orthorhombic Tl3 Zn1 (space group Imm2)
functional: GGA-PBEsol
mean distance from Zn to its 12 nearest neighbours: 3.321 Å

monoclinic Cd1 Zn1 (space group C2/m)
functional: GGA-PBEsol
mean distance from Zn to its 12 nearest neighbours: 2.945 Å
mean distance from Cd to its 12 nearest neighbours: 3.014 Å

monoclinic Ag1 Zn1 (space group C2/m)
functional: GGA-PBEsol
mean distance from Zn to its 12 nearest neighbours: 2.794 Å
mean distance from Ag to its 12 nearest neighbours: 2.822 Å